- AgCd2GaS4 (space group I-42m), S vacancy, in the growth that favours it most: r2SCAN with HSE06 band edges formation energy with Fermi level at valence band top (charge +2) 0.09 eV, formation energy with Fermi level at valence band top (charge 0) 1.95 eV, formation energy with Fermi level at valence band top (charge -1) 4.05 eV, formation energy with Fermi level at valence band top (charge -2) 6.55 eV
- Na6CdCl8 (space group Fm-3m), Cl vacancy, site 24e at 0.24 0 0, in the growth that favours it most: r2SCAN with HSE06 band edges (remark: further charges may be stable) formation energy with Fermi level at valence band top (charge +1) -2.12 eV, formation energy with Fermi level at valence band top (charge 0) 1.96 eV, formation energy with Fermi level at valence band top (charge -1) 6.01 eV
- NaLaGa4S8 (space group Fddd), terbium replacing sodium, in the growth that favours it most: r2SCAN with HSE06 band edges (remark: further charges may be stable) formation energy with Fermi level at valence band top (charge +2) -3.16 eV
- o-phosphorus pentoxide, nitrogen replacing oxygen, site 16b at 0.07 0.36 0.47, in the growth that favours it most: r2SCAN with HSE06 band edges (remark: further charges may be stable) formation energy with Fermi level at valence band top (charge 0) 2.34 eV, formation energy with Fermi level at valence band top (charge -1) 5.02 eV
- ordered Ba0.75Sr0.25O (space group Cmmm), hydrogen interstitial defect, in the growth that favours it most: r2SCAN with HSE06 band edges formation energy with Fermi level at valence band top (charge +1) -1.21 eV, formation energy with Fermi level at valence band top (charge -1) 4.15 eV
- alpha-cuprous aluminum tetrachloride, hydrogen interstitial defect, in the growth that favours it most: r2SCAN with HSE06 band edges formation energy with Fermi level at valence band top (charge +1) 0.87 eV, formation energy with Fermi level at valence band top (charge 0) 2.07 eV, formation energy with Fermi level at valence band top (charge -1) 4.28 eV
- TlAlSiO4 (space group Pnma), thallium monovacancy, in the growth that favours it most: r2SCAN with HSE06 band edges (remark: further charges may be stable) formation energy with Fermi level at valence band top (charge 0) 1.93 eV, formation energy with Fermi level at valence band top (charge -1) 3.22 eV
- Sr2AlGeP (space group P2_1/m), boron replacing germanium, in the growth that favours it most: r2SCAN+rVV10 with HSE06 band edges formation energy with Fermi level at valence band top (charge +1) 2.87 eV, formation energy with Fermi level at valence band top (charge 0) 2.65 eV, formation energy with Fermi level at valence band top (charge -1) 3.03 eV
- Cu2HfSe3 (space group C2/m), arsenic replacing selenium, site 4i at 0.25 0 0.22, in the growth that favours it most: r2SCAN with HSE06 band edges formation energy with Fermi level at valence band top (charge 0) 1.26 eV, formation energy with Fermi level at valence band top (charge -1) 1.30 eV
- YAlTeO6 (space group P-31c), aluminum antisite on the tellurium site, in the growth that favours it most: r2SCAN with HSE06 band edges (remark: further charges may be stable) formation energy with Fermi level at valence band top (charge 0) 5.44 eV, formation energy with Fermi level at valence band top (charge -1) 7.43 eV, formation energy with Fermi level at valence band top (charge -2) 9.29 eV, formation energy with Fermi level at valence band top (charge -3) 12.22 eV
- hexagonal magnesium boron nitride, aluminum replacing magnesium, site 2b at 0 0 0.25, in the growth that favours it most: r2SCAN with HSE06 band edges formation energy with Fermi level at valence band top (charge +1) -1.81 eV, formation energy with Fermi level at valence band top (charge 0) 0.65 eV, formation energy with Fermi level at valence band top (charge -1) 3.78 eV
- BaYCuSe3 (space group Cmcm), magnesium replacing yttrium, in the growth that favours it most: r2SCAN+rVV10 with HSE06 band edges formation energy with Fermi level at valence band top (charge 0) 0.83 eV, formation energy with Fermi level at valence band top (charge -1) 0.87 eV
- Ca9CdO10 (space group C2/m), fluorine replacing oxygen, site 8j at 0.25 0.1 0.25, in the growth that favours it most: r2SCAN with HSE06 band edges formation energy with Fermi level at valence band top (charge +1) -2.00 eV, formation energy with Fermi level at valence band top (charge -1) 6.81 eV
- C16H17N3O4 (space group P-1), carbon monovacancy, site 2i at 0.45 0.74 0.24, in equilibrium with the phases into which the crystal would decompose: r2SCAN+rVV10 with HSE06 band edges formation energy with Fermi level at valence band top (charge 0) 0.14 eV
- rock-salt SrSe (space group Fm-3m), Li on Sr's site, in the growth that favours it most: r2SCAN+rVV10 with HSE06 band edges (remark: further charges may be stable) formation energy with Fermi level at valence band top (charge +1) 1.79 eV, formation energy with Fermi level at valence band top (charge 0) 1.41 eV, formation energy with Fermi level at valence band top (charge -1) 1.91 eV
- LuBiO3 (space group C2/c), chlorine replacing oxygen, site 8f at 0.17 0.46 0.37, in the growth that favours it most: r2SCAN with HSE06 band edges formation energy with Fermi level at valence band top (charge +1) -0.40 eV, formation energy with Fermi level at valence band top (charge 0) 2.81 eV, formation energy with Fermi level at valence band top (charge -1) 6.51 eV